[r²SCAN] Pt₃V (Pm3̄m, No. 221), point defect Y(V), sublattice concentration 1/8: length of lattice vector a = 3.924 Å, average distance from the impurity site to the 12 nearest atoms = 2.850 Å, volumetric strain based on volume per atom = 1.944 %
[BEEF-vdW] BiCu (Pmma, No. 51) (remark: doubtful: it includes the strain energy of another functional's geometry): E_form = 0.1 eV atom⁻¹
[PBEsol] TiSrF₆ (R3̄m, No. 166): bulk modulus = 63 GPa
[LDA] NbLiO₂ (R3m, No. 160): calculated minimum vertical band gap = 1.683 eV
[PBEsol] Ta₃TiC₂Sn₂ (P3m1, No. 156): DOS within ~0.4 eV of EF = 0.487 states/eV per atom
[PBEsol] AlWO₄(1 0 0) surface (Cmmm, No. 65), slab thickness = 6.3 Å: DOS within ~0.2 eV of EF = 0.158 states/eV per atom
[r²SCAN] Al₂BP₂As(112̄0) surface (P3m1, No. 156), slab thickness = 9.2 Å: ionization potential = 5.3 eV
[r²SCAN+rVV10] AlY₃C₃ (Pmma, No. 51), point defect O(C) (next to 1 Al), sublattice concentration 1/12: DOS within ~0.4 eV of EF = 0.292 states/eV per atom
[LDA] Ni₃CoFe(1 1 0) surface (Cmcm, No. 63), slab thickness = 13.8 Å: DOS within ~0.2 eV of EF = 1.088 states/eV per atom, spin polarization near EF = -68.32 %, highest spin magnetic moment among all atomic sites = 2.890 μ_B
[r²SCAN] GaCsP(1 0 0) surface (Immm, No. 71), slab thickness = 7.7 Å: surface energy = 0.7 J/m2
[HSE06] Zn₂Ag₃Mg₃(1 0 0) surface (Immm, No. 71), slab thickness = 8.3 Å (remark: doubtful): DOS within ~0.2 eV of EF = 0.226 states/eV per atom
[HSE06] Ba3FeN3 (P63/m), S substituting for N, 1 in 12 (remark: doubtful: it includes the strain energy of another functional's geometry): substitution energy E_sub = -1.1 eV
[PBEsol] Cd₂Zn₄NiMn (P4/mmm, No. 123): net magnetic moment μ = 0.4 μB per atom
[r²SCAN] ZrLaTe₃(0 0 1) surface (C2/m, No. 12), slab thickness = 9.4 Å: DOS within ~0.2 eV of EF = 0.568 states/eV per atom
[r²SCAN] Zn₂Ca₃As₄ (C2/m, No. 12), point defect Ga(Zn), sublattice concentration 1/8: DOS within ~0.4 eV of EF = 0.098 states/eV per atom
[MACE-MPA-0 (machine-learned potential)] In₃N₂As (P3m1, No. 156), point defect Sn(In) (site 1 of 6), sublattice concentration 1/18: substitution energy E_sub = 0.2 eV
[PBEsol] Mo₄W₃ (C2/m, No. 12): DOS within ~0.2 eV of EF = 0.573 states/eV per atom
[r²SCAN] LaCa₄Se₅(1 0 0) surface (I4/mmm, No. 139), slab thickness = 8.3 Å: surface energy = 0.9 J/m2
[N12] Al₄Co₅Ge (P4/mmm, No. 123), point defect Au(Co) (site 2 of 3), sublattice concentration 1/20 (remark: doubtful: it includes the strain energy of another functional's geometry): substitution energy E_sub = 1.8 eV
[PBEsol] Bi₆Sn₃CeLa₂ (C2/m, No. 12): aggregate compressional wave velocity VP = 3.000 km/s, transverse elastic wave velocity in the polycrystal = 1.464 km/s, elastic Debye temperature θD = 160.3 K
[PBEsol] B3 BeSe, point defect Ge(Se), sublattice concentration 1/27: M_tot per cell = 2 μ_B, highest spin magnetic moment among all atomic sites = 0.419 μ_B
[rev-vdW-DF2] In₃N₂P (P1, No. 1), neutral point defect Inᵢ, 24-atom cell, μi = μi(pure element) (remark: doubtful: it includes the strain energy of another functional's geometry): E_f = 3.5 eV
[HSE06] Zn₂Cu₂Sr₃As₄ (P3̄m1, No. 164): DOS within ~0.4 eV of EF = 0.014 states/eV per atom
[optB88-vdW] Ta₂PtSe₆ (C2/m, No. 12), two-dimensional crystal, 1 monolayer (remark: doubtful: it includes the strain energy of another functional's geometry): E_form = -0.6 eV atom⁻¹
[PBEsol] KPtF6 (R-3m): DOS within ~0.4 eV of EF = 0.918 states/eV per atom
[HISS] Ca₂NCl(112̄0) surface (P6₃/mmc, No. 194), slab thickness = 7.2 Å: calculated minimum vertical band gap = 2.442 eV
[MS-PBEl] UB₁₂(0 0 1) surface (Fm3̄m, No. 225), slab thickness = 3.7 Å: workfunction = 4.9 eV [measured: UB12 (Fm-3m): work function = 2.96 eV (298 K)]
[r²SCAN+rVV10] Al₂In₃Ti₃ (P6̄2m, No. 189): E_form = -0.3 eV atom⁻¹
[r²SCAN-L] Ga₆P₂AsSb₃ (P1, No. 1), neutral point defect Gaᵢ, 24-atom cell, μi = μi(pure element) (remark: doubtful: it includes the strain energy of another functional's geometry): E_f = 2.0 eV
[LDA] SnIn(1 1 0) surface (I4₁/amd, No. 141), slab thickness = 5.1 Å: workfunction = 4.3 eV
[HSE06] CuFrO₂(1 0 0) surface (Cmcm, No. 63), slab thickness = 8.2 Å: calculated electronic band gap = 2.7 eV
[HISS] Al₃In₄P₃As₄ (P1, No. 1), neutral point defect As(In) (site 2 of 4), 42-atom supercell: calculated widest DOS gap near the Fermi level EF = 1.049 eV, calculated E_LUMO − E_HOMO = 1.049 eV